DFT results

Formula & Symmetry & Functional & Atomic volume [Å³/atom] \\
\hline
MgLuScIn & F-43m & r2SCAN+rVV10 & 23 \\